Compound; Symmetry; System; Theory; Remark; Result
amorphous Ga2O3 with one added Mg atom; -; q = +2, cell-to-cell mean; r2SCAN; a learned potential made the glass; "Bader charge of magnesium (Mg) at the beginning of the diffusion hop 1.77 e; net spin moment at the start of migration 0.0 Bohr magnetons; nearest-neighbor distance of Mg in the initial state of migration 1.98 angstrom; strain energy of the amorphous host at the initial state of the hop 2.66 eV"
hexagonal Ru; P6_3/mmc, no. 194; interstitial-substitutional C-P pair (P on the Ru site), 96-site cell, 1.71 Å separation, no common host neighbours, C with 3 Ru neighbours; r2SCAN; -; distance of the phosphorus atom from its nominal lattice position 0.62 angstrom
bare Si0.5Ge0.5(100)-p(2×2) with asymmetric dimers; -; one impact of a neutral 5 eV H atom, normal incidence, impact line 0.80 Å from a top Ge atom and 1.81 Å from another Ge atom 1.5 Å below the top, slab at 0 K, at peak force on the projectile; r2SCAN; "not checked against measurements; one trajectory, not a mean"; potential energy U, with U = 0 for the slab at rest and the projectile infinitely far away 2.45 eV
Si(100)-(2×1), with one OH and one H on each dimer, and every OH on the same side of the row; -; recoil ejection of SiH from the surface, kick along the outward normal to the group SiH as a whole, which has 3 Si-Si bonds to the surface and whose Si lies 2.04 Å below the highest atom, 1.18 nm² cell at 0 K; PBEsol on r2SCAN geometries; the same calculation in r2SCAN missed its lab check on differences between elements' cohesive energies; energy required to fully detach neutral SiH without re-optimisation of either fragment 6.95 eV
rutile GeO2; -; cadmium atom occupying a germanium lattice site, lowest formation energy configuration for each q; DD-r2SCAN; "the supercell may bias an open shell's anisotropy; not checked against measurements"; "lowest principal value of the force dipole tensor at defect charge q = -1, Fermi level at the top of the valence band (positive when it dilates the crystal) 15.4 eV; intermediate principal component of the defect elastic dipole in charge state -1, Fermi energy at the valence-band maximum, positive for a defect that expands the host 24.1 eV; highest elastic dipole principal value for the defect with charge -1, Fermi level at the top of the valence band (expansion positive) 29.0 eV"
amorphous In-Ga-Zn oxide (In:Ga:Zn = 2:3:1); -; "O atom (neighbours In at 2.06 Å (which has 6 O), In at 2.09 Å (4 O), In at 2.12 Å (6 O); 3.33 Å from the defect) at an O vacancy with one H 4.0 Å away (charge 0; as H on metal; the missing O was bonded to 2 In and 2 Ga; the metals nearest to the vacant site are In at 1.7 Å, Zn at 1.8 Å, Ga at 2.2 Å, Ga at 3.2 Å and Ga at 3.6 Å)"; r2SCAN; "not checked against measurements; a learned potential made the glass; it may ionize in a larger cell; this form is never the stable one in HSE06"; "isotropic component of the ¹⁷O hyperfine tensor -55.0 MHz; ¹⁷O hyperfine coupling Axx (smallest-magnitude principal value) -45.0 MHz; ¹⁷O hyperfine principal value (intermediate in magnitude) -45.2 MHz; largest-magnitude principal value of the ¹⁷O hyperfine tensor -74.8 MHz"
non-crystalline In-Ga oxide of metal composition In:Ga = 1:2; -; O atom (bonded to 4 Ga at 1.88 to 2.08 Å), pristine, quenched model 3; r2SCAN; "such values missed their lab check; a learned potential made the glass"; "oxygen-17 quadrupolar coupling C_Q -2.98 MHz; EFG asymmetry parameter η 0.79"
adsorbed Ni(CH2CHCH2)2 on the Ni-terminated δ-phase Ni2Si(100) slab (lattice parameters b < a < c) with a preadsorbed CH3 coverage of 6.7 nm⁻²; -; in-plane cell area 1.05 nm²; rev-vdW-DF2; -; "adsorbate net charge from Bader charge analysis 0.00 e; Δφ on adsorption -0.18 eV; highest harmonic wavenumber of the adsorbate 3110 cm-1"
(101) surface of α-cristobalite SiO2 with 4.9 fluorine atoms per square nanometer; -; "etch step (*O)2SiF2 + CF3(g) → (*O)SiF2• + *OCF3 (CF3• breaking the Si-O back bond, from the O side; once the site has reacted with 1 HF), simulation cell of 1.63 nm²"; r2SCAN+rVV10; "not checked against measurements; other bonds change too"; energy change on forming the product from the separated reactants -0.16 eV
cubic ZrC; Fm-3m, no. 225; under uniaxial tension along [110], all other stress components relaxed; r2SCAN; -; "d(Zr–C) of the most stretched bond at tensile strain ε = 0% 2.356 angstrom; d(Zr–C) of the most stretched bond at tensile strain ε = 1% 2.365 angstrom; d(Zr–C) of the most stretched bond at tensile strain ε = 2.5% 2.379 angstrom; d(Zr–C) of the most stretched bond at tensile strain ε = 5% 2.405 angstrom; d(Zr–C) of the most stretched bond at tensile strain ε = 7.5% 2.431 angstrom; d(Zr–C) of the most stretched bond at tensile strain ε = 10% 2.458 angstrom"
V_O+NH defect near the interface of a-HfO2 on single-layer WS2; -; 1.1 angstroms inside the HfO2 (amorphous) from interface 1; HSE06+D3(BJ); "one site in one model; the defect moves or rebonds away from this site; a lower structure may be missing; not checked against measurements"; "passivation reaction energy (negative if exothermic) exchanging atoms with N2 molecules and H2 molecules (Fermi level at mid-gap of monolayer WS2) 0.72 eV; passivation reaction energy (negative if exothermic) from NH3, releasing H2 (Fermi level at mid-gap of monolayer WS2) 1.83 eV"
the gas-phase ion-pair formation e⁻ + GeH3(OtBu) → GeH2(OtBu)⁺ + H⁻ + e⁻; -; -; CCSD(T)//ωB97X-D3(BJ); not checked against measurements; thermodynamic energy threshold E_thr at 0 K 9.75 eV
amorphous form of Ga2O3; -; "O atom (bonded to 3 Ga; 2.97 Å from the defect) at an O vacancy holding one H (charge +1; as H on metal; the missing O was bonded to 3 Ga; nearest metals Ga at 1.7 Å, Ga at 1.9 Å, Ga at 2.8 Å, Ga at 2.9 Å and Ga at 3.2 Å)"; r2SCAN; "not checked against measurements; a learned potential made the glass; without the cell's charged background, about 0.2 eV higher per unit of positive charge; with the core hole its sign may differ"; "initial-state O 1s core-level shift (CLS) from the mean O binding energy in the defect-free film 0.42 eV; initial-state oxygen 1s core-electron binding energy minus that of the same atom without the defect 0.06 eV"
a-InGaZnO (In:Ga:Zn = 1:1:2); -; "O atom (bonded to 2 In and 2 Zn; 3.03 Å from the defect) at an O vacancy (charge +2; the missing O was bonded to 2 In and 2 Zn; nearest metals Zn at 1.8 Å, In at 2.3 Å, In at 2.3 Å, Zn at 2.8 Å and Ga at 3.3 Å)"; r2SCAN; "such values missed their lab check; a learned potential made the glass"; "oxygen-17 quadrupolar coupling C_Q -2.64 MHz; EFG asymmetry parameter η 0.62"
hydroxylated (-111) surface of monoclinic HfO2 with 2.3 terminal and 2.3 bridging OH groups per nm²; -; "surface O atom (bonded to 2 Hf, and to C of the adsorbate; 0.9 Å below the adsorbate-free surface's top heavy atom) beside intact adsorbed CH2, adsorbed at a surface density of 0.76 × 10¹⁴ per cm²"; HSE06 ΔSCF on r2SCAN+rVV10 geometries; "its lab check passed, but had no case like this; at best metastable, as a reacted form is lower; a bond of the surface opens"; "O 1s core ionization energy (relative to the vacuum level of the surface with no adsorbate, calibrated using one experimental peak) 536.39 eV; O 1s relative binding energy (substrate line set to zero) 1.20 eV"
reaction of HF with In(OH)2(H2O)–AsH2 (model compound for InAs) that cleaves the In–As linkage in aqueous solution; -; 2 additional explicit water molecules, 1 M etchant, pathway in which the metal first binds the incoming group; LC-ωPBE-D3(BJ)/SMD//B3LYP-D4; "this method missed its lab check; the metal has fewer neighbors than in many solids, so may react far more easily than its film; the metal may hold too few waters; ωB97M-V's barriers on metals are below measured ones"; "Gibbs energy of activation at 25 °C taken as the largest increase from the reactants or any preceding minimum 84.1 kJ/mol; log10 of the Eyring rate constant per bond (s⁻¹) at 25 °C and 1 M etchant -1.9"
Cl transfer to the surface (SiH2Cl2* → SiH2Cl* + Cl*) on the Si-terminated CoSi2(111) slab with a preadsorbed Co layer of 5.4 atoms nm⁻²; -; in-plane cell area 1.12 nm²; harmonic transition-state theory on RPBE//rev-vdW-DF2; "the barrier may be far too high, as the path may not begin at the reactant's lowest pose; the program warned about an electronic state"; "log10 of the reverse rate constant in s⁻¹ at 300 °C, per site at unit coverages -5.0; log10 of the probability of reaction per surface impingement from the gas at 300 °C -7.7"
gas-phase dissociative electron attachment e⁻ + SnMe3(GeH3) → SnMe3 + GeH3⁻; -; -; CCSD(T)//ωB97X-D3(BJ); not checked against measurements; thermodynamic energy threshold E_thr at 0 K 1.22 eV
polar orthorhombic (Pca21) Hf0.5Zr0.5O2 with Y on 6.25% of the cation sites and Ta on 6.25% of the cation sites; -; clamped to the polar phase's (001) plane at +2% biaxial strain, in its own lowest orientation, one quasi-random Hf14Zr14Y2Ta2O64 cell; PBEsol; not checked against measurements; relative energy with respect to the ferroelectric Pca2_1 film -10.7 meV per formula unit
cubic Y2O3; Ia-3, no. 206; pair made of an oxygen vacancy defect and a calcium atom occupying an yttrium lattice site, charge 0, spin 1/2, on the Y site with 6 O at a mean 2.28 Å, about C1 symmetry, nucleus: O with 4 Y at 2.22 to 2.36 Å, 2.22 Å from the atom with the most spin; HSE06; -; "isotropic hyperfine parameter a for ¹⁷O -11.5 MHz; electron–nuclear dipolar coupling constant T for ¹⁷O (A∥ = A_iso + 2T) -2.89 MHz; eQV_zz/h at the ¹⁷O nucleus 0.81 MHz; EFG asymmetry parameter η 0.64; Voronoi atomic spin population ρ 0.048 electrons; s contribution to the site's PAW-sphere spin magnetisation 0.001 electrons"
HfS2 (P-3m1) with P on 5.56% of the S sites (1.7×10²¹ cm⁻³); -; bulk, neutral dopants in a periodic supercell, pristine r2SCAN+rVV10 lattice constants, 3m site symmetry; r2SCAN+rVV10; not checked against measurements; "mean radius R1 of the first coordination shell of P 2.558 angstrom; displacement of the P atom from its ideal lattice site 0.07 angstrom; average first-nearest-neighbor (1NN) distance at the host site prior to substitution 2.539 angstrom"
tetragonal GaAlSb2; P-4m2, no. 115; magnesium atom occupying an aluminum lattice site, ordered phase of the alloy, optimal growth conditions for incorporation, chemical potentials of -0.82 eV (Mg) and -0.48 eV (Al) relative to their elemental references; r2SCAN+rVV10 with HSE06 band edges + a hydrogenic model with r2SCAN's band mass; not checked against measurements; formation energy (charge 0, Fermi level at VBM) 0.99 eV
Si_Sn in free-standing monolayer SnO; -; -; rev-vdW-DF2; "an unsure charge correction; such values missed their lab check"; "(+2/+1) CTL above the VBM 1.12 eV; (+2/+1) CTL below the CBM 1.93 eV; Fermi-level position of the +2/+1 charge-state transition, with the vacuum level as zero -4.47 eV"
a-InGaZnO (In:Ga:Zn = 1:1:4); -; "O atom (of a hydroxyl; neighbours Zn at 2.07 Å (which has 5 O), In at 2.25 Å (4 O), In at 2.27 Å (6 O); H at 0.984 Å; 0.98 Å from the defect) at an O vacancy holding two H (charge +2; as one H on metal and a hydroxyl; the missing O was bonded to 2 In and 2 Zn; nearest metals In at 1.9 Å, Zn at 2.1 Å, Zn at 2.2 Å, Ga at 3.1 Å and In at 3.2 Å)"; r2SCAN; "not checked against measurements; a learned potential made the glass; without the cell's charged background, about 0.2 eV higher per unit of positive charge; with the core hole its sign may differ"; "initial-state O 1s core-level shift (CLS) from the mean O binding energy in the defect-free film 0.38 eV; initial-state oxygen 1s core-electron binding energy minus that of the same atom without the defect 1.03 eV"
Ge–Ge bond-breaking reaction of N(CH3)4⁺/OH⁻ with GeH(GeH3)2-GeH3, a cluster model for germanium, in water; -; direct reaction with 1 M pre-associated etchant without forming an adduct, 3 extra explicit solvent waters; ωB97M-V/SMD//B3LYP-D4; "this method missed its lab check; no saddle was found, so a constrained structure stands in for it"; G(TS1) − G(separated reactants) for Ge-O formation and Ge-Ge cleavage at 25 °C 83.2 kJ/mol
bare (10-10)-oriented β-Si3N4 surface; -; P atom (bonded to 3 H, and to Si of the surface) of intact adsorbed PH3, adsorbed at a surface density of 0.76 × 10¹⁴ per cm²; r2SCAN ΔSCF on r2SCAN+rVV10 geometries; its lab check passed, but had no case like this; P 2p3/2 core ionization energy (relative to the vacuum level of the surface with no adsorbate, calibrated using one experimental peak) 138.96 eV
gaseous Ru(allyl)Br(CO); -; name: (allyl)bromo(carbonyl)ruthenium; G0W0@ωB97X-D3(BJ)//ωB97X-D3(BJ); not checked against measurements; "binding energy of occupied level 1, counted from the highest, with levels of like energy grouped 8.6 eV; binding energy of occupied level 2, counted from the highest, with levels of like energy grouped 9.0 eV; binding energy of occupied level 3, counted from the highest, with levels of like energy grouped 9.4 eV; binding energy of occupied level 4, counted from the highest, with levels of like energy grouped 9.9 eV; binding energy of occupied level 5, counted from the highest, with levels of like energy grouped 10.7 eV; binding energy of occupied level 6, counted from the highest, with levels of like energy grouped 11.1 eV"
HCOOH* → COOH* + H* on Mo(321) precovered with 7.2 Cl/nm²; -; in-plane cell area 1.11 nm²; rev-vdW-DF2; "this method missed its lab check on clean surfaces' barriers; the layer rearranges into a higher form than its reference, and a lower one may exist; the barrier may be too high, as the path starts above the reactants' lowest state"; forward activation barrier from the adsorbed reactant 0.57 eV
hexagonal VSi2; P6_222, no. 180; free-standing wire, 0.97 nm across and running along [2-1-10],, 27 atoms per unit cell, composition V9Si18; r2SCAN; "not checked against measurements; partly reconstructed from the ideal cut; magnetic here, unlike the bulk, perhaps spuriously"; "excess energy with respect to bulk at 0 K 0.692 eV atom⁻¹; excess energy per unit nominal surface area at 0 K 2.16 J m⁻²"
C on O's site with added H near the interface of amorphous SiO2 on amorphous InGaZnO4; -; 1.2 Å into the amorphous SiO2 from interface 1; HISS; "one site in one model; shallow levels aren't counted; the passivant doesn't stay bonded at the defect; includes a wider rearrangement of the stack"; "stable charge state at the VBM of amorphous InGaZnO4 7 e; equilibrium charge state at EF = EC in a-InGaZnO4 -1 e"
unmodified NiAl (110) surface; -; ordered monolayer of the thiol C4H10S (R-SH → RS* + ½ H2, R = butyl), packing density 4.33 molecules/nm², 1 per supercell; rev-vdW-DF2; "this kind of calculation missed its lab check; such changes were mostly too negative"; ΔΦ -1.29 eV
the reaction CHCCHCHO* → CHCCHCO* + H* on Rh(100); -; -; optB88-vdW//rev-vdW-DF2; not checked against measurements; reaction energy E_rxn, non-interacting separate adsorbates 0.10 eV